DFT results

YMgAl in P-62m, elements: Mg and Y
functional: DFT (r2SCAN)
formation energy E_f of the most favorable Mg–Y swap defect: 2.06 eV